hexagonal lanthana in P3̄m1, Y_La–V_O complex, charge -1, spin 1/2, on the O site with 6 La at a mean 2.73 Å, about C1 symmetry, nucleus: La with 7 O at 2.31 to 2.76 Å, 3.96 Å from the atom with the most spin by DD-PBE0 on HSE06 geometries (remark: this charge is never the stable one; the defect's images may have set the spin's place; the isotropic part lacks core polarization) => isotropic HFCC for lanthanum-139 15.9 MHz, lanthanum-139 axial hyperfine parameter b (with A∥ = a + 2b) 0.29 MHz